crystal, space group, system, method, remark, result
excess K atom in non-crystalline Ti38B25N37, -, "relaxed from the largest voids, site-averaged", r²SCAN, a learned potential made the glass, "K Bader charge in the transition state for the lowest-barrier migration hop 0.68 e; K Bader volume in the transition state for the lowest-barrier migration hop 14.7 Å^3; local moment on the K atom at the top of the lowest migration barrier 0 μ_B; NN distance of K (saddle point, lowest-barrier hop) 2.37 Å"
an extra K atom in amorphous Ir45Ta55, -, "relaxed from the largest voids, mean over sites", r²SCAN, a learned potential made the glass, "Bader effective charge of K at its stable site, positive for electron loss 0.53 e; K Bader volume at the local minimum 13.6 Å^3; magnetic moment of K at rest 0 μ_B; d_NN of K at its relaxed site 2.69 Å"
Re, P63/mmc, "K migration by the vacancy mechanism, on Re's site, paired with a vacancy of Re", r²SCAN, -, Bader atomic charge of potassium in the transition-state configuration 0.49 e; m_K at the TS 0 μ_B; transition-state relaxation volume 5.5 Å^3; d_min(K-Re) at the TS 2.64 Å
Ta4N5, I4/m, interstitial K, r²SCAN, -, QTAIM atomic charge q(K) 0.58 e; local magnetic moment on K 0 μ_B; relaxation volume 12.7 Å^3; closest K-N contact 2.34 Å
cubic metallic silver (Ag), No. 225, "potassium diffusion by exchange with a vacancy, replacing silver, with a silver-site vacancy as its partner", r²SCAN, -, Bader atomic charge of potassium in the transition-state configuration 0.67 e; m_K at the TS 0 μ_B; transition-state relaxation volume 12.6 Å^3; d_min(K-Ag) at the TS 2.94 Å
orthorhombic titanium disilicide (TiSi2), No. 63, "potassium diffusion by exchange with a vacancy, replacing silicon, paired with a silicon vacancy, with a < c < b", r²SCAN, -, Bader atomic charge of potassium in the transition-state configuration 0.49 e; m_K at the TS 0 μ_B; transition-state relaxation volume 14.1 Å^3; d_min(K-Si) at the TS 2.69 Å; d_min(K-Ti) at the TS 2.71 Å